Computed values

The reaction O-H* + Ta(NMe2)5 → O-Ta(NMe2)4* + HNMe2 (first ligand exchange) on α-Al$_{2}$O$_{3}$(0001), chlorinated, 5.1 terminal Cl plus 5.1 bridging OH per nm² (1.37 nm² cell) was studied in ωB97M-V//r2SCAN+rVV10 (remark: r2SCAN+rVV10 missed its lab check on barriers; a higher saddle may lie on the way), where its activation barrier (from an intermediate) equals 4.04 eV, its transition-state energy (relative to the separated reactants) equals 1.31 eV and its reverse barrier (from an intermediate) equals 3.22 eV. Within PBE0-D3(BJ)/SMD//B3LYP-D4, the H$_{3}$PO$_{4}$-aided aqueous reaction of water with the SiGe model cluster Si(GeH$_{3}$)$_{3}$-OH that breaks the Si–O bond (3 further explicit waters, etchant at 1 mol/L, an alternative to the lowest path found, direct path with no adduct) (remark: this method missed its lab check) is found to have a Gibbs energy barrier at 25 °C (largest rise from the reactants or any minimum reached first) of 85.4 kJ/mol. Within PW6B95-D3(BJ)//ωB97X-D3(BJ), the product complex of the gas-phase protolysis NiCp2 + HBr → NiCpBr + CpH (triplet) (remark: not checked against measurements) is found to have an enthalpy at 298 K relative to the separated reactants of -33.9 kJ/mol. gaseous Co(EtCp)(OH)⁺ (singlet, cation of: (ethylcyclopentadienyl)(hydroxo)cobalt) was studied in r2SCAN-D4//ωB97X-D3(BJ) (remark: a ground state's spin is unsure), where its electronic energy of the quintet relative to the singlet equals 0.67 eV.